DFT results

At the HSE06-D3(BJ)//r2SCAN+rVV10 level, the reaction Si2H6(g) + H* → SiH3* + SiH4(g) (exchange with a surface group; the molecule's Si atom bonds to the surface group's H atom, and the rest of the molecule stays on the surface) at a surface P atom on slab of GaP(001)-2×2 with an adlayer of H atoms (singly H-terminated dimers, 1.18 nm² in-plane cell) (remark: its k-points omit Γ, so the gap may be too wide) shows a calculated gap of the thin slab with its surface states (before the step) of 2.46 eV, a highest occupied level of the slab (before the step, relative to vacuum) of -5.36 eV, a lowest unoccupied level of the slab (before the step, relative to vacuum) of -2.90 eV, a calculated gap of the thin slab with its surface states (at the transition state) of 2.24 eV, a calculated gap of the thin slab with its surface states (after the step, with any gaseous product gone) of 2.35 eV and a highest occupied level of the slab (after the step, with any gaseous product gone, relative to vacuum) of -5.14 eV.
According to HSE06 hybrid DFT, the fluorine-germanium pair (F_O–Ge_La) in A-La2O3 (most stable geometry for each charge state) (remark: not checked against measurements) has a lowest principal value of the elastic dipole (positive if it expands the crystal) (charge +2, Fermi level at the valence band top) of -7.4 eV, a middle principal value of the elastic dipole (positive if it expands the crystal) (charge +2, Fermi level at the valence band top) of -4.5 eV and a highest principal value of the elastic dipole (positive if it expands the crystal) (charge +2, Fermi level at the valence band top) of 6.4 eV.
According to r2SCAN ΔSCF on r2SCAN+rVV10 geometries, an O atom (in CH3AlClO3; bonded to 2 O) of the adsorbed product of the step O-AlMeCl* + O3 → O-AlCl(CH2-OOOH)* (earlier: AlMe2Cl monomer binds at O-H and loses Me as CH4) on α-cristobalite SiO2(101) with 4.9 single silanols per nm² (coverage 0.61 per nm²) (remark: not checked against measurements; the product may have lower forms; less sure, as electrons probably drifted into a level that the hole pulls down) has a core-level O 1s binding-energy shift (relative to O bonded to 2 O in gaseous O3) of -6.29 eV and a final-state (screening) part of the O 1s shift (relative to O bonded to 2 O in gaseous O3) of -2.13 eV.
At the DD-PBE0 on HSE06 geometries level, a substitutional copper impurity at the silicon site (Cu_Si) in zinc blende SiC (3C polytype, charge 0, spin 3/2, about Td symmetry, nucleus: Si with 4 C at 1.89 Å, 5.34 Å from the atom with the most spin, mean of 12 alike) shows a net spin on the atom (in its Voronoi cell) of -0.001 electrons.
At the ωB97X-D3(BJ) level, the gas-phase reaction W(CH3)4(OH)2 + H2O → W(CH3)3(OH)3 + CH4 shows a W-C distance (reacting bond in the first reactant) of 2.18 Å, a W-C Mayer bond order (reacting bond in the first reactant) of 1.04, a Hirshfeld charge on the W in the first reactant of 0.70 e, a H-O distance (reacting bond in the second reactant) of 0.96 Å and a H-O Mayer bond order (reacting bond in the second reactant) of 1.00.
According to DD-RSH-CAM, S on O's site in HfZrO4 (P21) (an ordered alloy, on the 2a site with 2 Zr + 1 Hf + 1 O neighbours at a mean 2.21 Å) (remark: an unsure finite-size correction; a charge may not be stable) has a transition level above valence band (+6/+2) of 2.27 eV and a transition level below conduction band (+6/+2) of 4.45 eV.
At the rev-vdW-DF2 level, CF2C(O)CHC(CF)O adsorbed on Al/Cu-terminated θ-CuAl2(101) shows a shortest bond from adsorbate O to surface Al of 1.79 Å, a shortest bond from adsorbate C to surface Al of 2.03 Å, a shortest bond from adsorbate C to surface Cu of 2.05 Å, a shortest bond from adsorbate O to surface Cu of 2.21 Å, a longest O-C bond length within the adsorbate of 1.42 Å and a longest C-C bond length within the adsorbate of 1.45 Å.
According to r2SCAN meta-GGA, a Zn atom (with a share of the trapped electrons; neighbours O at 2.06, 2.16, 2.17 and 2.26 Å; nearest metal Ga at 2.60 Å; 1.94 Å from the defect) at an O vacancy holding one H (charge -1; as H on metal; the missing O was bonded to 2 Ga and 1 Zn; nearest metals Ga at 1.4 Å, Zn at 1.9 Å, Ga at 2.3 Å, Ga at 3.0 Å and Zn at 3.4 Å) in InGaZnO4 (amorphous) (remark: such values missed their lab check; a learned potential made the glass; it may ionize in a larger cell; metals trap two of the electrons, and in HSE06 such forms are almost never as stable as charge +1) has a quadrupole coupling C_Q of ⁶⁷Zn of -14.1 MHz and a field-gradient asymmetry η of 0.78.
According to ωB97X-D3(BJ), the saddle point for the gas-phase SnCl4 + HBr → SnBrCl3 + HCl protonolysis reaction (singlet reaction channel) has a magnitude of the imaginary frequency of 580 cm-1 and a total Hirshfeld charge on the first reactant's atoms of -0.01 e.
According to r2SCAN+rVV10, rocksalt-structured Al0.75Sc0.25N with 4.17% of its cation sites taken by Zn and 4.17% by Si (fully relaxed, single Al32Sc12Si2Zn2N48 SQS) has a volume per cation site of 18.17 Å³.
At the optB86b-vdW on r2SCAN geometries level, a substitutional scandium impurity at the aluminum site (Sc_Al) in intermetallic OsAl (Pm-3m) (remark: not checked against measurements) shows a solution energy (against bulk Sc and bulk Al) of 0.03 eV.
At the DD-r2SCAN level, Y on Al's site next to Zn on Al's site in wurtzite AlN (P63mc) (in its lowest form at each charge) (remark: not checked against measurements) shows a lowest principal value of the elastic dipole (positive if it expands the crystal) (charge -1, Fermi level at the valence band top) of 12.2 eV, a middle principal value of the elastic dipole (positive if it expands the crystal) (charge -1, Fermi level at the valence band top) of 28.3 eV and a highest principal value of the elastic dipole (positive if it expands the crystal) (charge -1, Fermi level at the valence band top) of 29.3 eV.